Calculated properties

dissociation of adsorbed AlH₃(N(CH₃)₃) into adsorbed AlH₃ and adsorbed N(CH₃)₃ on Rh(111) with 11.9 Al nm⁻² preadsorbed, 1.01 nm² surface supercell; harmonic transition-state theory on optB88-vdW//rev-vdW-DF2 (remark: the same calculation in rev-vdW-DF2 missed its lab check on clean surfaces' barriers; the barrier may be too high, as the path starts above the reactants' lowest state; the saddle has no imaginary mode on a rigid slab; the surface itself rearranges; the layer rearranges into a higher form than its reference, and a lower one may exist; the search may have missed a lower arrangement of the layer; the saddle is mainly another motion than the bond's breaking; may be too fast, as any rise to the separated fragments isn't counted; further bonds break past the saddle); log₁₀ of the forward rate constant kf (s⁻¹) at 200 °C: 6.3; log₁₀ of the forward rate constant kf (s⁻¹) at 300 °C: 7.3; log₁₀ of the forward rate constant kf (s⁻¹) at 400 °C: 8.0; log10 of the reactive sticking coefficient at 300 °C: 0.0